Compound, Symmetry, Case, Method, Remark, Result
V4MoSn, Amm2, -, DFT-PBEsol, -, "near-Fermi-level density of states (DOS, window half-width ≈ 0.4 eV) 0.937 states/eV per atom; mixing energy relative to Mo5Sn and V5Sn in the Cmmm structure -55.48 meV per atom"
CoNi2, -, "(0001) film, about 12 Å thick ({111} on the underlying cubic axes)", DFT (r2SCAN), -, "near-Fermi-level density of states (DOS, window half-width ≈ 0.2 eV) 0.963 states/eV per atom; spin polarization near EF -70.12 %; maximum spin magnetic moment on a single atom 1.926 μ_B"
PtPd4Cu3, Pmma, "neutral copper-on-platinum antisite, cell size N_atoms = 32", DFT-PBEsol, -, "near-Fermi-level density of states (DOS, window half-width ≈ 0.4 eV) 0.900 states/eV per atom"
BaCdOPo, P63mc, -, r2SCAN+D4, -, average electron effective mass 0.13 m₀
BaNb2O6, C2/m, -, MACE-MPA-0 (machine-learned potential), -, modulus of rigidity (Hill average) 35.69 GPa; Hill-averaged Young's modulus 92.62 GPa; Poisson's ratio (Hill) 0.298; longitudinal sound velocity vl (polycrystalline) 5.121 km/s; polycrystalline shear wave velocity 2.748 km/s; elastic Debye temperature θD 359.9 K
Ni4Cu5, I4/mmm, -, PET-OMat-S (machine-learned potential), -, E_f 0.02 eV/atom
FrNa2P(100) surface, Pmmn, thickness t = 9.9 Å, r2SCAN+D4, -, electron affinity 2.34 eV
FeVO4, Pnc2, "Ti substituting for Fe, 1 in 4", DFT-PBEsol, not the ground state, substitutional energy -5.91 eV
Pd2CdIn5, Amm2, -, DFT (r2SCAN), -, E_f -0.32 eV/atom
Y2PtIn, P4/mmm, "(110) surface, 12.5 Å film", r2SCAN+SOC, -, E_surf 0.99 J/m^2
scheelite-type SrMoO4, I41/a, "As substituting for Mo, 1 in 4", SCAN+rVV10, -, net spin magnetization integrated over the cell 1 μ_B; maximum spin magnetic moment on a single atom 0.191 μ_B
TiAuAl, I4mm, "silicon atom occupying an aluminum lattice site, substituted fraction x = 1/9", OFR2, doubtful: it includes the strain energy of another functional's geometry, substitutional energy 0.39 eV
PdBiAs, P213, -, DFT-PBEsol, -, "near-Fermi-level density of states (DOS, window half-width ≈ 0.4 eV) 0.416 states/eV per atom"
MgPt5Zn4(110) surface, P4/mmm, thickness t = 8.1 Å, DFT (r2SCAN), -, "near-Fermi-level density of states (DOS, window half-width ≈ 0.2 eV) 0.330 states/eV per atom"
Sr4Zn2As2BiSb, Cm, -, DFT-PBEsol, -, bulk modulus B0 37 GPa
Ba2SrReO6(010) surface, C2/m, thickness t = 11.9 Å, DFT-PBEsol, -, E_surf 0.84 J/m^2
Mn2TiCrTe6, R3, -, DFT (r2SCAN), -, "near-Fermi-level density of states (DOS, window half-width ≈ 0.4 eV) 0.492 states/eV per atom; spin polarization near EF 15.50 %; maximum spin magnetic moment on a single atom 4.297 μ_B"
In2HfO5, Cmcm, -, GW (G₀W₀@PBEsol), -, calculated E_gap 3.75 eV
Co3AgCu2, P3m1, -, DFT-PBEsol, -, net magnetic moment μ 0.80 μ_B/atom
FeGe2, -, "(100) film, about 9 Å thick, with Pb for the outermost Ge", DFT-PBEsol, -, "near-Fermi-level density of states (DOS, window half-width ≈ 0.2 eV) 0.722 states/eV per atom; spin polarization near EF -27.87 %; maximum spin magnetic moment on a single atom 1.513 μ_B"
Cu2Al2SSe3, C2, -, DFT (r2SCAN), -, unit-cell parameter a 12.18 Å; unit-cell parameter b 5.519 Å; cell length c 5.516 Å
CaYS2, C2/m, -, DFT (LDA), -, "near-Fermi-level density of states (DOS, window half-width ≈ 0.4 eV) 0.351 states/eV per atom"
Sn2Ge3STe4, Cm, -, HISS, -, calculated maximum gap around the Fermi energy 0.903 eV; calculated energy gap between occupied and unoccupied states 0.903 eV
Y2PdAu3Al4, P-4m2, "platinum atom occupying a palladium lattice site, substituted fraction x = 1/4", r2SCAN+rVV10, doubtful: it includes the strain energy of another functional's geometry, substitutional energy -0.48 eV